{"compound": "theta-Al2O3", "system": "(F(O)–N(O)) defect complex, charge -1, spin 1/2, on the O site with 3 Al at a mean 1.83 Å and the O site with 4 Al at a mean 1.93 Å, about C1 symmetry, nucleus: Al with 3 O at 1.77 to 1.80 Å and 1 F at 1.82 Å, with the most spin", "method": "DFT-HSE06", "remark": "this charge is never the stable one; the isotropic part lacks core polarization", "principal ²⁷Al hyperfine coupling of smallest magnitude [MHz]": 463, "intermediate-magnitude principal value of the ²⁷Al hyperfine tensor [MHz]": 464, "largest-magnitude principal component of A(²⁷Al) [MHz]": 535}
{"compound": "wurtzite AlN", "space_group": "P63mc", "system": "(Zr(Al)–Zr(Al)) defect complex, charge +1, spin 1/2, about Cs symmetry, nucleus: Al with 4 N at 1.88 to 1.89 Å, 5.33 Å from the atom with the most spin", "method": "DFT-HSE06", "remark": "the isotropic part lacks core polarization", "principal ²⁷Al hyperfine coupling of smallest magnitude [MHz]": 10.8, "intermediate-magnitude principal value of the ²⁷Al hyperfine tensor [MHz]": 10.9, "largest-magnitude principal component of A(²⁷Al) [MHz]": 12.7}